DFT results

* bixbyite In$_2$O$_3$, In vacancy defect, charge +2, spin 3/2, on the In site with 6 O at a mean 2.19 Å, about C2 symmetry, nucleus: In with 5 O at 2.10 to 2.19 Å, 4.57 Å from the atom with the most spin, mean of 2 alike: PBEsol on HSE06 geometries (remark: a lower, rearranged state exists; the state is in doubt; the ground state is unsure; not a gapped ground state in this method; the isotropic part lacks core polarization) Fermi contact hyperfine parameter a of ¹¹⁵In -12.4 MHz, ¹¹⁵In anisotropic HF coupling A$_{aniso}$ (A∥ = A$_{iso}$ + 2A_aniso) 0.43 MHz
* indium gallium zinc oxide (InGaZnO$_4$) (space group P2/m, #10), Al–vacancy complex ($\mathrm{Al_{Zn}}$–$\mathrm{Vac_{Zn}}$), Ga and Zn ordered in rows, charge 0, spin 1/2, about C1 symmetry, nucleus: In with 6 O at 2.10 to 2.28 Å, 4.62 Å from the atom with the most spin: HSE06 (remark: this charge is never the stable one; the isotropic part lacks core polarization) Fermi contact hyperfine parameter a of ¹¹⁵In -15.0 MHz, ¹¹⁵In anisotropic HF coupling A$_{aniso}$ (A∥ = A$_{iso}$ + 2A_aniso) 0.42 MHz